We ran GGA-PBE on TiVO3 (R3c) and found that its largest on-site spin moment is 1.478 μ_B.